Calculated properties

MoSeTe (R3m) | rev-vdW-DF2 | elastic stiffness constant C13: 15.66 GPa | elastic stiffness constant C33: 45.27 GPa | elastic stiffness constant C44: 16.30 GPa | polycrystalline Poisson's ratio ν (Hill average): 0.227
LiBaBi (P-62m) | GGA-PBE | elastic stiffness constant C13: 18.48 GPa | elastic stiffness constant C33: 55.25 GPa | elastic stiffness constant C44: 22.77 GPa
AlB2-type YB2 | r²SCAN | elastic stiffness constant C13: 78.70 GPa | elastic stiffness constant C33: 353.7 GPa | elastic stiffness constant C44: 167.1 GPa | polycrystalline Poisson's ratio ν (Hill average): 0.141 | longitudinal wave speed c_L in a polycrystal: 8.658 km/s | transverse elastic wave velocity in the polycrystal: 5.595 km/s
Al2TeSe (R3m) | PBE+D3(BJ) | elastic stiffness constant C13: 10.66 GPa | elastic stiffness constant C33: 33.30 GPa | elastic stiffness constant C44: 8.99 GPa | polycrystalline Poisson's ratio ν (Hill average): 0.249
Li2TaNbO6 (R-3) | vdW-DF | elastic stiffness constant C13: 94.88 GPa | elastic stiffness constant C33: 259.6 GPa | elastic stiffness constant C44: 105.9 GPa | polycrystalline Poisson's ratio ν (Hill average): 0.220 | longitudinal wave speed c_L in a polycrystal: 6.778 km/s | transverse elastic wave velocity in the polycrystal: 4.060 km/s
Al4Te2SeS (P3m1) | PBE+D3(BJ) | elastic stiffness constant C13: 11.78 GPa | elastic stiffness constant C33: 33.68 GPa | elastic stiffness constant C44: 9.64 GPa | polycrystalline Poisson's ratio ν (Hill average): 0.250
Al3PAs2 (P3m1) | GGA-PBE | elastic stiffness constant C13: 35.88 GPa | elastic stiffness constant C33: 144.8 GPa | elastic stiffness constant C44: 37.20 GPa | polycrystalline Poisson's ratio ν (Hill average): 0.256 | H_V (empirical estimate): 6.360 GPa | longitudinal wave speed c_L in a polycrystal: 6.327 km/s
hexagonal FeSe | GGA-PBE | elastic stiffness constant C13: 45.98 GPa | elastic stiffness constant C33: 152.3 GPa | elastic stiffness constant C44: 32.86 GPa | maximum site-projected spin moment: 2.350 μB | polycrystalline Poisson's ratio ν (Hill average): 0.299 | longitudinal wave speed c_L in a polycrystal: 4.262 km/s